Simulation summary

Formula; Symmetry; Case; Method; Electronic permittivity, as AMSET was given it
chalcopyrite MgSnAs₂; No. 122; -; perturbation theory (r2SCAN); 9.6
Ba₃Hf₂O₇; No. 139; -; perturbation theory (r2SCAN); 4.2
monticellite (calcium magnesium orthosilicate); -; -; perturbation theory (r2SCAN); 2.8
Ta₂Pt₃Se₈; No. 55; -; perturbation theory (r2SCAN); 11.6
mercury(I) tungstate; No. 15; temperature: 900, bands: hse06, carriers: holes, doping: 19; perturbation theory (r2SCAN+U); 5.6
Sr₃P₄; No. 43; -; perturbation theory (r2SCAN); 8.3
MgHfN₂; No. 141; -; perturbation theory (r2SCAN); 7.4
BiIrSe; No. 198; -; perturbation theory (r2SCAN); 20.7
ScIn₃S₆; No. 146; -; perturbation theory (r2SCAN); 7.7
dirubidium tungstate; No. 12; -; perturbation theory (r2SCAN); 2.5
Cd₂ZnTe₃; No. 9; temperature: 600, bands: hse06, carriers: holes, doping: 19; perturbation theory (r2SCAN); 7.6
Bi₂GeTe₄; No. 166; -; perturbation theory (r2SCAN); 29.4
ordered CdGe₀.₅Si₀.₅P₂; No. 82; -; perturbation theory (r2SCAN); 10.2
Al₂BiAs; No. 122; -; perturbation theory (r2SCAN); 11.1
Sc2TiO5; Cmc21; -; perturbation theory (r2SCAN+U); 4.4
NaZn₂InTe₄; No. 121; -; perturbation theory (r2SCAN); 7.1